Crystal, Case, Theory, Effective coordination number of Si, Mean bond length of Si [Å], Effective coordination number of Zr, Mean bond length of Zr [Å], Effective coordination number of O, Mean bond length of O [Å]
monoclinic ZrO₂ (P21/c) alloyed with Si at 6.25% of the metal sites, "in-plane cell vectors of the polar phase's (111) plane scaled by +2% biaxial strain, own orientation of lowest energy, one special quasi-random Zr₃₀Si₂O₆₄ cell", r²SCAN+rVV10, 4.8, 1.757, 6.6, 2.137, 3.1, 2.089